Simulation summary

- Ti4ZnN2 in Cmcm: DFT-r2SCAN magnetization M 0.0 μB per atom
- monoclinic cesium niobium oxide (CsNb5O13) in C2/m: DFT-r2SCAN magnetization M 0.0 μB per atom
- trigonal CsY2AsTe2 in P-3m1: r2SCAN+rVV10 magnetization M 0.0 μB per atom
- monoclinic gallium aluminum oxide (GaAlO3) in P2/c: DFT-HSE06 magnetization M 0.0 μB per atom